DFT results

With DFT (PBEsol), we obtain for the band of the Si-O stretch of OH bonded to Mg and Si (3 modes per cell) at the reacting site after the step Mg-O-H* + HfCl4 → Mg-O-HfCl3* + HCl (earlier: MgCp2 binds at O-H and loses Cp as CpH, then H2O replaces the grafted group's Cp with OH, releasing CpH) on α-cristobalite SiO2(101) surface with 4.9 single silanol groups per nm² (in-plane cell area of 1.6 nm²) (remark: the product may have lower forms) an average length of the stretching bonds of 1.653 Å.